First-principles data

When an isolated 1.21 nm thick (010) slab of palladium monosilicide (PdSi) (space group Pnma, No. 62) (7 atomic layers thick, [001] transport direction, T = 300 K) is calculated with PBEsol + non-self-consistent spin-orbit coupling on rescaled r2SCAN geometries (remark: not checked against measurements), the ballistic conductance per unit width G/W is 5.72 G₀/nm, the area-normalized ballistic conductance is 0.369 ×10¹⁵ S/m², the ratio of ballistic conductance per cross-sectional area to that of the bulk is 0.799 and the CRTA conductivity divided by the bulk value at identical τ is 0.458. We ran optB88-vdW//rev-vdW-DF2 on CH3CH(CH3)NCCH3* → CH3C(CH3)NCCH3* + H* on the Al-terminated NiAl(100) surface (remark: the same calculation in rev-vdW-DF2 missed its lab check) and found that its reaction barrier measured from the adsorbed reactant is 0.91 eV. We ran ωB97M-V//ωB97X-D3(BJ) on the homogeneous gas reaction in which InF3 and SiH2Cl2 swap ligands to yield InHF2 and SiHCl2F (remark: not checked against measurements) and found that its reaction enthalpy ΔH_r (298 K) is -131.5 kJ mol⁻¹, its reaction Gibbs free energy (T = 100 °C, p = 1 bar) is -134.4 kJ mol⁻¹, its reaction Gibbs free energy (T = 200 °C, p = 1 bar) is -135.5 kJ mol⁻¹, its reaction Gibbs free energy (T = 300 °C, p = 1 bar) is -136.7 kJ mol⁻¹ and its reaction Gibbs free energy (T = 400 °C, p = 1 bar) is -138.0 kJ mol⁻¹. We ran DD-PBE0 on HSE06 geometries on an O vacancy complexed with a Ge substitutional on Y in cubic yttrium oxide (charge 0, spin 1/2, on the Y site with 6 O at a mean 2.28 Å, about C1 symmetry, nucleus: Y with 5 O at 2.16 to 2.35 Å, 3.68 Å from the atom with the most spin) (remark: this charge is never the stable one; the isotropic part lacks core polarization) and found that its ⁸⁹Y isotropic hyperfine coupling constant is -11.7 MHz and its anisotropic ⁸⁹Y hyperfine parameter b (A∥ = a + 2b) is -2.01 MHz.